PbSrPBr (space group R3m, No. 160), +1% axial strain in the [1-100] direction by DFT-r2SCAN -> electron effective mass m* 0.28 m_e
Ba2CuAg3O4 (space group C2/m, No. 12) by DFT-PBEsol -> electron effective mass m* 1.25 m_e
MgBePb2P4 (space group I-4, No. 82) by DFT-HSE06 -> electron effective mass m* 0.22 m_e
BaSe2Mo2O11 (space group Cmc21, No. 36), (010) biaxial strain, ε = +2.25% by DFT-PBEsol -> electron effective mass m* 2.18 m_e
vanadium borate (space group R-3, No. 148) by DFT-r2SCAN (remark: not the ground state) -> electron effective mass m* 4.20 m_e
Ba3SrGe2O6 (space group P-3m1, No. 164), (10-10) biaxial strain, ε = -1% by DFT-PBEsol -> electron effective mass m* 0.73 m_e
K2CdTiO4 (space group I-4), +1.12% shear strain between [001] and [110] by DFT-HSE06 (remark: doubtful: it relaxed to a cell whose proportions differ from the given one's by over 8%) -> electron effective mass m* 0.65 m_e
1T-hafnium diselenide (space group P-3m1, No. 164), +1.5% axial strain in the [1-100] direction by r2SCAN+rVV10 (remark: doubtful) -> electron effective mass m* 0.48 m_e
K2CuC2O6 (space group Fdd2, No. 43), at 9 gigapascals by HISS (remark: doubtful) -> electron effective mass m* 6.91 m_e
Pb2AlTaO6 (space group R-3, No. 148) by rev-vdW-DF2 -> electron effective mass m* 0.93 m_e
BeCd2SSe2 (space group Cm, No. 8) by TASK -> electron effective mass m* 0.21 m_e
high-pressure clinoenstatite (magnesium metasilicate) (space group C2/c, No. 15) by DFT-PBEsol -> electron effective mass m* 0.41 m_e